First-principles data

Nb4O5 [No. 137], +2.4% biaxial strain in the (100) plane; PBEsol; calculated energy gap: 0.00 eV
In2IrCa [No. 63]; optB88-vdW; calculated energy gap: 0.00 eV